Calculated properties

compound  system  theory  remark  result
In–As oxidation by H2O2(aq) in InAs modeled as the In(OH)2(H2O)-AsH2 cluster  oxidation via a stepwise pathway, no additional explicit solvent water, etchant at 1 M  DLPNO-CCSD(T)/CBS//B3LYP-D4 plus ωB97M-V/SMD solvation  this method missed its lab check; includes the metal's uptake of water; the metal may hold too few waters  Gibbs energy of the reactant complex relative to the separated reactants (25 °C) 6.8 kJ/mol; Gibbs energy of the first transition state relative to the separated reactants (As-O forms, O-O breaks and H transfer, 25 °C) 102.4 kJ/mol; Gibbs energy of the first intermediate relative to the separated reactants (with the bond whole and no new group other than water on the metal after the oxidant has split, 25 °C) -228.9 kJ/mol; Gibbs energy of the second intermediate relative to the separated reactants (with the bond whole and no new group other than water on the metal after the oxidant has split, 25 °C) -253.9 kJ/mol; Gibbs energy of the third transition state relative to the separated reactants (In-O forms, 25 °C) -241.3 kJ/mol; Gibbs energy of the third intermediate relative to the separated reactants (with the bond whole and a new group other than water on the metal after the oxidant has split, 25 °C) -255.7 kJ/mol
amorphous GaZnO_x (Ga/Zn = 1/1)  O atom (bonded to 1 Ga and 3 Zn; 3.00 Å from the defect) at an O vacancy with one H 4.0 Å away (charge -1; as H on metal; the missing O was bonded to 2 Ga and 2 Zn; the metals nearest to the vacant site are Ga at 1.3 Å, Zn at 1.8 Å, Zn at 2.1 Å, Zn at 3.2 Å and Zn at 3.4 Å)  HSE06 on r²SCAN geometries  such values missed their lab check; a learned potential made the glass; metals trap two of the electrons  quadrupole coupling C_Q of ¹⁷O 3.83 MHz
a parallel bilayer of MoSi2N4 in AbBcBbA AbBcBbA stacking  at -2% biaxial strain, sites lettered from the bottom, anions in capitals  r²SCAN+rVV10  not checked against measurements  energy relative to AbBcBbA BcCaCcB stacking 56.64 meV per unit cell; interlayer spacing between the facing atomic planes 3.447 Å
Ru at the symmetric Σ9 (221)[1-10] tilt GB in Ir (fcc)  substituted for Ir, areal solute concentration 2.25 atoms/nm²  DFT (r2SCAN)  -  shortest Ru-Ir distance 2.66 Å; Bader charge of the Ru solute 0.41 e; expansion normal to the boundary, relative to the clean one -0.01 Å